## Bi3Sb2Te5 (space group R-3m), at 3 GPa
DFT-PBE results
theoretical band gap: 0.00 eV

## Te$_{2}$SeO$_{9}$ (space group P-3m1, trigonal)
DFT-PBE results
theoretical band gap: 0.00 eV

## AlN, -1.6% uniaxial deformation along [0001]
GW (G₀W₀@PBE) results
theoretical band gap: 5.68 eV
experiment: unstrained AlN (P63mc): band gap = 6.02 eV (298 K, direct)

## TiNbCrN$_{3}$ (space group P3m1, trigonal)
DFT-HSE06 results
theoretical band gap: 0.00 eV

## ordered Mg$_{0.5}$Zn$_{0.5}$O (space group P3m1, trigonal)
PBE0@PBE results
theoretical band gap: 4.88 eV
experiment: Mg0.5Zn0.5O (alloy): band gap = 4.5 eV (film)

## Pb$_{2}$ZrSnO$_{6}$ (space group R3m, rhombohedral)
PBEsol+U results
theoretical band gap: 2.88 eV

## ordered CoGe$_{0.5}$Si$_{0.5}$ (space group Pmc2$_{1}$, orthorhombic), in the unit cell of Pd$_{2}$GeSi
DFT-PBE results
theoretical band gap: 0.00 eV

## high quartz (SiO$_{2}$), under biaxial strain of +2% in the (11-20) plane, other dimensions fixed
PBE+D3(BJ) results
theoretical band gap: 5.41 eV
experiment: unstrained SiO2 (phase not stated): band gap = 9.0 eV (300 K)